r2SCAN with semicore states run on amorphous phase of In-Ga-Zn-O with 5:1:3 cation stoichiometry, O atom (bonded to 1 In, 1 Ga and 1 Zn at 1.79 to 2.20 Å), melt-quench model no. 5, without defects (remark: such values missed their lab check; a learned potential made the glass) finished: ¹⁷O QCC (C_Q) = -5.00 MHz
G0W0@ωB97X-D3(BJ)//ωB97X-D3(BJ) run on gaseous ZrCp2Me, name: bis(cyclopentadienyl)(methyl)zirconium (remark: not checked against measurements) finished: binding energy of occupied level 13, counted from the highest, with levels of like energy grouped = 22.5 eV, binding energy of occupied level 14, counted from the highest, with levels of like energy grouped = 26.8 eV, binding energy of occupied level 15, counted from the highest, with levels of like energy grouped = 35.0 eV, binding energy of occupied level 16, counted from the highest, with levels of like energy grouped = 35.5 eV
PBEsol on r2SCAN geometries run on Ru-Al compound RuAl [Pm3̄m, No. 221], substitutional chromium impurity at the aluminum site (remark: not checked against measurements) finished: solution energy of Cr relative to bulk Cr and bulk Al = 1.22 eV
r2SCAN+rVV10 run on F-terminated Si₀.₅Ge₀.₅(100)-(2×1) with one F per dimer atom, etch step (*Ge)(*Si)SiF2 + H(g) → (*Ge)SiHF2 + *Si• (H• breaking the Si-Si back bond; once the site has reacted with 1 F2), at a site with one Si that starts bonded to F at 1.59, F at 1.59, Si at 2.34 and Ge at 2.38 Å, whose 2.34 Å bond breaks, 1.22 nm² cell (remark: one random arrangement of the alloy) finished: newly formed Si–H bond distance in the product state = 1.46 Å
DFT-PBEsol run on wurtzite GaN co-doped with Ca (4.17% of cation sites) and Ge (4.17% of cation sites), fully relaxed, single Ga₄₄Ca₂Ge₂N₄₈ SQS (remark: the same calculation in r2SCAN+rVV10 missed its lab check) finished: ε_xx^∞ (x ⊥ c) = 5.92, ε_zz^∞ (z ∥ c) = 6.09
RPBE//rev-vdW-DF2 run on reaction Rh(C2H4)(acac)* → Rh(acac)* + C2H4* on Rh(100), acac: acetylacetonate (remark: this method puts whole depositions too far uphill) finished: reaction energy E_rxn, non-interacting separate adsorbates = 0.36 eV
DFT (r2SCAN) run on amorphous phase of In-Ga-Zn-O with 1:4:1 cation stoichiometry, O atom (bonded to 3 Ga; 3.23 Å from the defect) at interstitial H (charge +1; as a hydroxyl; nearest metals Ga at 2.3 Å, Ga at 2.6 Å, In at 2.7 Å, Zn at 3.0 Å and Ga at 3.2 Å) (remark: not checked against measurements; a learned potential made the glass; without the cell's charged background, about 0.2 eV higher per unit of positive charge; with the core hole its sign may differ) finished: initial-state O 1s binding energy relative to the average for oxygen in the defect-free film = 0.71 eV, defect-induced initial-state shift in the O 1s binding energy of the same atom = 0.15 eV
HSE06 on r2SCAN geometries run on indium zinc oxide (amorphous, 1 In per 2 Zn), Zn atom (bonded to 4 O; 3.31 Å from the defect) at an O vacancy (charge 0; the missing O was bonded to 1 In and 3 Zn; nearest metals Zn at 1.7 Å, Zn at 1.8 Å, In at 2.2 Å, Zn at 2.7 Å and In at 3.0 Å) (remark: such values missed their lab check; a learned potential made the glass; it may ionize in a larger cell; includes a lasting rearrangement of the glass) finished: zinc-67 quadrupolar coupling C_Q = 7.6 MHz
DD-PBE0 on HSE06 geometries run on m-HfO₂, pair made of a substitutional carbon impurity at the oxygen site and a lithium interstitial, q = 0, S = 1/2, 4-fold coordinated O site with a mean Hf–O distance of 2.20 Å, approximate C1 symmetry finished: sum of C atomic spin populations = 0.69 electrons, sum of Hf atomic spin populations = 0.12 electrons, sum of Li atomic spin populations = 0.00 electrons, sum of O atomic spin populations = 0.19 electrons
HSE06 ΔSCF on r2SCAN+rVV10 geometries run on AlN(0001) with 3/4 ML of F (1 ML = one per top-layer Al atom), C atom (bonded to 3 H and Ga) of intact adsorbed GaMe3, coverage = 1.00/nm2 (remark: not checked against measurements; the slab has an unscreened polarization field; at best metastable, as a reacted form is lower; a bond of the surface opens) finished: C 1s BE shift relative to C coordinated to 3 H and one Ga in trimethylgallium (TMG) vapor = -0.04 eV
r2SCAN-D4//ωB97X-D3(BJ) run on the gas-phase addition MoO2(acac)2 + SiH4 → Mo(SiH3O)(acac)2(OH), acac: acetylacetonate (remark: not checked against measurements) finished: Δ_rH(298 K) = -93.7 kJ mol⁻¹
ωB97M-V//ωB97X-D3(BJ) run on e + Co(CF₃)(CO)₃ → CF₃ + Co(CO)₃+ + 2e (dissociative ionization, gas phase) (remark: not checked against measurements; a ground state's spin is unsure) finished: thermochemical threshold at 0 K = 8.93 eV
LDA on PBEsol geometries run on Mo [Im3̄m, No. 229], Pt randomly substituted for Mo, concentration of 3.0 per 100 host sites finished: DOS at E_F = 0.66 states/(eV atom)
ωB97M-V//ωB97X-D3(BJ) run on gas-phase ligand exchange Rh(EtCp)(chd) + Al(CH3)3 → Rh(CH3)(chd) + Al(EtCp)(CH3)2, chd: 1,3-cyclohexadiene (remark: not checked against measurements) finished: Δ_rH(298 K) = 185.5 kJ mol⁻¹, Δ_rG(100 °C, 1 bar) = 175.6 kJ mol⁻¹, Δ_rG(200 °C, 1 bar) = 172.3 kJ mol⁻¹, Δ_rG(300 °C, 1 bar) = 169.0 kJ mol⁻¹, Δ_rG(400 °C, 1 bar) = 165.5 kJ mol⁻¹
harmonic transition-state theory on RPBE//rev-vdW-DF2 run on H₂_ads + I_ads -> HI_ads + H_ads on Ti₅Si₃(0001) (mixed Si/Ti-terminated) (remark: the program warned about an electronic state; the barrier may be too low, as DFT didn't follow the whole path) finished: log10 of the forward reaction rate per site in s⁻¹ at unit coverages and 200 °C = -15.1, log10 of the forward reaction rate per site in s⁻¹ at unit coverages and 300 °C = -10.4, log10 of the forward reaction rate per site in s⁻¹ at unit coverages and 400 °C = -7.1, common logarithm of the rate constant of the back reaction in s⁻¹ per site, at 300 °C and unit coverages = -0.6
hybrid DFT (HSE06) run on cubic Y₂O₃ [Ia3̄, No. 206], Sᵢ diffusion, path: the lowest for long-range travel, charge +2 (remark: not checked against measurements) finished: activation barrier for hopping = 1.30 eV, volume of migration, defined as +∂E_m/∂p = -1.0 Å³, strain derivative of the migration barrier for biaxial strain in the (001) plane (tensile positive), minimum over orientations = -59 meV/%, maximum ∂E_m/∂ε_biax over orientations, (001) plane, tensile strain positive = 115 meV/%, lowest (signed) strain coefficient of the migration energy among orientations, under uniaxial tension along [110] = -106 meV/%, largest (most positive) strain coefficient of the migration energy among orientations, under uniaxial tension along [110] = 84 meV/%